Calculated properties

DFT-r2SCAN predicts that ThRe4P2 (Cmmm, no. 65) has a DOS(EF) of 0.27 per eV per atom.
DFT-r2SCAN predicts that FeNiIrZn (I-4m2, no. 119) has a DOS(EF) of 0.36 per eV per atom.
DFT-r2SCAN predicts that Sc2MgAu6 (C2/m, no. 12) has a DOS(EF) of 0.44 per eV per atom.
DFT-r2SCAN predicts that MnFeAlB2 (Amm2) has a DOS(EF) of 0.24 per eV per atom.
DFT-r2SCAN gives Sc3Hf2N4 (C2/m, no. 12) a DOS(EF) of 0.31 per eV per atom.
DFT-r2SCAN predicts that Hf3VZn8 (R3m) has a DOS(EF) of 0.32 per eV per atom.
DFT-r2SCAN gives Nb2Co2Pt (P4/mbm) a DOS(EF) of 0.45 per eV per atom.
DFT-r2SCAN predicts that Cu3ZnTe4 (P-43m) has a DOS(EF) of 0.55 per eV per atom.
r²SCAN+U predicts that Ba2Nd2Co4O11 (P2/m) has a DOS(EF) of 0.11 per eV per atom.
DFT-r2SCAN predicts that La4PdZn (F-43m, no. 216) has a DOS(EF) of 0.93 per eV per atom.
DFT-r2SCAN gives ZrZn11 (I4_1/amd, no. 141) a DOS(EF) of 0.23 per eV per atom.
DFT-r2SCAN predicts that Er5Ge3C (P6_3/mcm, no. 193) has a DOS(EF) of 0.68 per eV per atom.
DFT-r2SCAN gives MgPdAl3 (Pnma, no. 62) a DOS(EF) of 0.27 per eV per atom.
r²SCAN+rVV10 gives Y4SiTe2Se (P2/m, no. 10) a DOS(EF) of 0.36 per eV per atom.
DFT-r2SCAN gives Y2PtAu3Ga4 (P-4m2) a DOS(EF) of 0.46 per eV per atom.
DFT-r2SCAN predicts that YMg2Ga9 (P4/mmm, no. 123) has a DOS(EF) of 0.37 per eV per atom.
DFT-r2SCAN predicts that LiBa2AlSi2 (Ibam, no. 72) has a DOS(EF) of 0.078 per eV per atom.
r²SCAN+rVV10 gives Rb2CePu2S6 (C2/m) a DOS(EF) of 0.92 per eV per atom.
r²SCAN+U predicts that LaCoRuO6 (P312, no. 149) has a DOS(EF) of 0.42 per eV per atom.
DFT-r2SCAN gives ScMgAg (P-62m, no. 189) a DOS(EF) of 0.84 per eV per atom.
r²SCAN+rVV10 gives Ag4Sn2Se5 (R-3m) a DOS(EF) of 0.49 per eV per atom.
DFT-r2SCAN gives La5CoAu2N (Cmc21) a DOS(EF) of 0.66 per eV per atom.
DFT-r2SCAN predicts that TaNbSi2Sb2 (P4mm, no. 99) has a DOS(EF) of 0.17 per eV per atom.
DFT-r2SCAN predicts that Pd2As (Cmc2_1, no. 36) has a DOS(EF) of 0.28 per eV per atom.